Calculated properties

ordered Y3In0.5Ga0.5N4 (C2/m), ε_[010] = -0.8%, uniaxial | LDA | calculated smallest valence-to-conduction band gap at the same k-point: 0.765 eV
Y3Ga2Al3N8 (Pm), at the lattice parameters of In3Ga2Al3N8 | r²SCAN | electron effective mass: 0.32 m_e
ordered ScSbSe0.5S1.5Te, sheet | GGA-PBEsol | lattice parameter along the a axis: 7.905 Å | lattice parameter b: 13.69 Å | average nearest-neighbor distance: 2.664 Å | distance between the outermost atomic planes: 6.809 Å
cryolite-type Na3ScCl6, biaxially strained by -2.4% in the (001) plane | PET-OMAD-S (machine-learned potential) | volume per atom: 23 A^3/atom
Fe3Co4Ni2Ge3 (P-3m1) | PET-OMat-S (machine-learned potential) | bulk modulus B_0: 160 GPa
LaYCuS4 (I4mm), at 5 GPa | GGA-PBEsol | average DOS within approximately ±0.2 eV of the Fermi level: 0.154 states/eV per atom
Ga5AlN6 (P3m1), biaxially strained by -1.2% in the (0001) plane | GGA-PBEsol | volume per atom: 11 A^3/atom
TiSiO4 (Cmmm), -1.5% uniaxial strain along [100] | rSCAN | calculated smallest valence-to-conduction band gap at the same k-point: 1.475 eV
HfSe2 (hafnium(IV) selenide) (P42/nmc) | PW91 | volume per atom: 24 A^3/atom
ordered Cd0.5Zn0.5SnO3 (R3), biaxially strained by +3% in the (10-10) plane | HSE06@PBE | calculated smallest valence-to-conduction band gap at the same k-point: 2.756 eV
CdSnCl4 (C2/m) | HSE | calculated band gap: 3.8 eV
MgSnO3 (C2/m) | SevenNet-l3i5 (machine-learned potential) | volume per atom: 12 A^3/atom